Calculations on the (V_N + F) complex near the h-BN/monolayer-WSe₂ interface (1.9 Å into the h-BN from interface 1) with HSE06+D3(BJ) (remark: one site in one model; shallow levels aren't counted; includes a wider rearrangement of the stack; its depth differs with its charge) yield an equilibrium charge state at EF = E_VBM of monolayer WSe₂ of 2 e and an equilibrium charge state (EF at the 1L-WSe₂ CBM) of 0.00 e.